DFT results

PBEsol on r2SCAN+rVV10 geometries run on a free-standing (-111) film of 6 cation layers cut from monoclinic (P21/c) HfO2, bare, doped with 1 Al for Hf and 1 interstitial H per 44 Å² cell, dopants in the middle layers (remark: not checked against measurements) finished: E_sol (from α-Al2O3 and H2O, releasing m-HfO2) = 1.049 eV per Al, magnitude of the doping-induced change in the vacuum-level step = 0.24 eV